* HfTiF6 (space group Fm-3m, cubic): TPSS magnetic moment 0.25 μB per atom
* Nb5CoZn4 (space group P4/mmm, tetragonal): DFT-HSE06 (remark: doubtful) magnetic moment 0.22 μB per atom
* Rh7Co (space group Fm-3m, cubic): DFT-HSE06 (remark: not the ground state) magnetic moment 0.41 μB per atom
* Mg4CrSTe4 (space group I-4): AM05 magnetic moment 0.40 μB per atom